Within r2SCAN+rVV10, the reaction HfCpCl3 → C5H4Cl3Hf* + H* (by C-H scission; HfCpCl3 = trichloro(cyclopentadienyl)hafnium) at a full inhibitor layer of butanethiol (bound by BuSH → C4H9S* + ½ H2; 6.1 per nm²), less one molecule per cell, on bare W(110) (1.48 nm² cell) (remark: not checked against measurements; the inhibitors move aside, over an unknown barrier; the reference layer relaxed to a lower form) is found to have a transition-state energy relative to the separated reactants of 0.66 eV, an E_a from the adsorbed state of 1.21 eV, an increase in TS energy caused by the inhibitor, relative to the uninhibited surface, each at its best site of 3.57 eV and a final-state energy with products adsorbed, relative to reactants at infinite separation of -0.65 eV. Within transition-state theory on ωB97M-V//r2SCAN+rVV10, Mo(CO)6 adsorbed on low-cristobalite SiO2(101) carrying 4.9 surface-bound OCH3 species per nm² (1.63 nm² cell, gas at 10 Pa) (remark: not checked against measurements; a lower, reacted state exists) is found to have a log10 θ_mol,eq (fractional, non-reactive) at 250 °C of -8.6. RuO4 adsorbed on a full inhibitor layer of 1-octanethiol (bound by OctSH → C8H17S* + ½ H2; 6.1 per nm²), less one molecule per cell, on clean Cu(111) (1.48 nm² cell) was studied in rev-vdW-DF2//r2SCAN+rVV10 (remark: not checked against measurements), where its energy of molecular adsorption, with negative values meaning bound equals -2.41 eV. The reaction [C4H9S]* + TiBr4 → Br* + [C4H9S]TiBr3 at a full inhibitor layer of butanethiol (bound by BuSH → C4H9S* + ½ H2; 5.6 per nm²), less one molecule per cell, on bare TiN(100) (1.78 nm² cell) was studied in rev-vdW-DF2//r2SCAN+rVV10 (remark: not checked against measurements; other bonds change too; the reference layer relaxed to a lower form), where its E(separated products) − E(separated reactants) equals 0.94 eV. Within r2SCAN+rVV10, the reaction F* + MoO2Cl2 → MoO2FCl2* (bound by one of its O in the place of that F) on F-terminated amorphous HfO2 (6.7 F nm⁻²) (1.19 nm² cell) (remark: not checked against measurements; one patch of a glass that a learned potential made; the slab has a lower form) is found to have a final-state energy with products adsorbed, relative to reactants at infinite separation of -1.02 eV. The reaction Hf(NMe2)4 → C8H23HfN4* + H* (by C-H scission; Hf(NMe2)4 = tetrakis(dimethylamido)hafnium) at a full inhibitor layer of pentanenitrile (bound by BuCN → C5H8N* + ½ H2; 2.5 per nm²), less one molecule per cell, on clean Ru(0001) (1.57 nm² cell) was studied in r2SCAN+rVV10 (remark: not checked against measurements; a higher saddle may lie on the way; an unconfirmed saddle), where its transition-state energy relative to the separated reactants equals -2.03 eV, its E_a from the adsorbed state equals 0.03 eV and its increase in TS energy caused by the inhibitor, relative to the uninhibited surface, each at its best site equals 1.55 eV. The reaction O-[C6H11]* + MoCl5 → O-MoCl4* + [C6H11]Cl* at a full inhibitor layer of 3-hexyne (bound by hexyne + H* → C6H11*; 2.8 per nm²), less one molecule per cell, on native oxide of Co metal (wurtzite CoO(0001) model, 5.7 bridging OH groups per nm²) (1.40 nm² cell) was studied in r2SCAN+rVV10 (remark: an unconfirmed saddle; its electronic state is in doubt), where its transition-state C–Cl distance (reacting atoms) equals 1.90 angstrom, its transition-state Mo–O distance (reacting atoms) equals 1.94 angstrom, its transition-state C–O distance (reacting atoms) equals 1.92 angstrom and its transition-state Mo–Cl distance (reacting atoms) equals 2.61 angstrom. Within transition-state theory on rev-vdW-DF2//r2SCAN+rVV10, MoCl5 adsorbed on a full inhibitor layer of (dimethylamino)trimethylsilane (bound by SiMe3(NMe2) → SiC5H14N* + H*; 2.7 per nm²) on bare CoSi2(111) slab with a Si-Co-Si top trilayer (1.10 nm² cell) (remark: not checked against measurements; the adsorbed precursor is ionized, so this holds only at about one per cell; with estimated vibrations) is found to have an Arrhenius activation energy of molecular desorption at 400 °C of 0.88 eV, a log10 of the first-order rate constant for molecular desorption in s⁻¹ at 250 °C of 8.3, a log10 of the first-order rate constant for molecular desorption in s⁻¹ at 400 °C of 10.2 and a log10 of the first-order rate constant for molecular desorption in s⁻¹ at 550 °C of 11.4.